Computed values

crystal	system	method	elastic strain energy [meV atom⁻¹]	shear stress [GPa]
4H-Ag	+1.5% shear, axes [1-100] and [11-20]	GFN1-xTB (tight binding)	0.435	0.451